DFT results

[SCAN] V2MnAl (space group P4_2/mmc, #131) (remark: doubtful: it includes the strain energy of another functional's geometry): ΔE_f = -0.2 eV atom⁻¹
[vdW-DF2] HfTiCu3 (space group P2_1/m, #11), 2 + 2 superlattice (remark: doubtful: it includes the strain energy of another functional's geometry): ΔE_f = -0.1 eV atom⁻¹
[SOGGA] V2Ru3Ir3 (space group R-3m, #166), 2 + 2 superlattice: ΔE_f = -0.3 eV atom⁻¹
[r²SCAN] CoNiSn (space group Cmcm, #63) (remark: doubtful: it includes the strain energy of another functional's geometry): ΔE_f = 0.0 eV atom⁻¹
[DFT-LDA] HfCrCu6 (space group P4/mmm, #123), 1 + 1 superlattice (remark: doubtful: it includes the strain energy of another functional's geometry): ΔE_f = 0.2 eV atom⁻¹
[r²SCAN] Ti3Pt (space group Pm-3m, #221): ΔE_f = -0.5 eV atom⁻¹
[GGA-PBEsol] ordered TaTeSe1.5S1.5 (space group Pm, #6), 1 + 1 superlattice: ΔE_f = -0.5 eV atom⁻¹
[PET-OMat-S (machine-learned potential)] Ba2CPNI2 (space group Cm, #8): ΔE_f = -1.2 eV atom⁻¹
[GGA-PBEsol] AgAuAl2 (space group Pm, #6), 3 + 3 superlattice: ΔE_f = -0.3 eV atom⁻¹
[GGA-PBEsol] WPt2Co (space group Cmcm, #63): ΔE_f = -0.2 eV atom⁻¹
[DFT-LDA] TiPtGeSi (space group Pm, #6) (remark: doubtful: it includes the strain energy of another functional's geometry): ΔE_f = -0.6 eV atom⁻¹
[TM] ordered Hf0.5Zr0.5In3 (space group I4mm, #107), 1 + 1 superlattice (remark: doubtful: it includes the strain energy of another functional's geometry): ΔE_f = -0.3 eV atom⁻¹
[HSE] Ir2In3 (space group P-3m1, #164): ΔE_f = -0.2 eV atom⁻¹
[DFT-LDA] CrCoGe (space group P6_3/mmc, #194): ΔE_f = -0.1 eV atom⁻¹
[SevenNet-l3i5 (machine-learned potential)] HfMn2Co2Zn (space group Imm2), 1 + 1 superlattice (remark: not the ground state): ΔE_f = -0.2 eV atom⁻¹
[MS2] ordered Zr0.5Ti0.5GeO4 (space group I-4m2, #119), 1 + 1 superlattice (remark: doubtful: it includes the strain energy of another functional's geometry): ΔE_f = -2.5 eV atom⁻¹
[LAK] ordered Cs0.5K0.5AuCl4 (space group C2, #5), 1 + 1 superlattice (remark: doubtful: it includes the strain energy of another functional's geometry): ΔE_f = -1.2 eV atom⁻¹
[r²SCAN] HfTiSe3 (space group P2_1/m, #11) (remark: doubtful: it includes the strain energy of another functional's geometry): ΔE_f = -1.4 eV atom⁻¹
[SevenNet-0 (machine-learned potential)] Sn3Se (space group Pmm2): ΔE_f = -0.2 eV atom⁻¹
[GGA-PBEsol] ordered CaGa2Sn0.5Ge0.5 (space group Cmmm, #65): ΔE_f = -0.3 eV atom⁻¹
[GGA-PBEsol] Pu2Ir3Rh3B4 (space group P6/mmm), 2 + 2 superlattice: ΔE_f = -0.6 eV atom⁻¹
[PET-OMat-S (machine-learned potential)] ordered Ba0.5Sr0.5Mg3Ag2 (space group Pmmm, #47), 1 + 1 superlattice: ΔE_f = -0.2 eV atom⁻¹
[SevenNet-0 (machine-learned potential)] TiTaBi (space group P4/nmm): ΔE_f = 0.1 eV atom⁻¹
[r²SCAN] Ba4PbP (space group P4/mmm, #123): ΔE_f = -0.8 eV atom⁻¹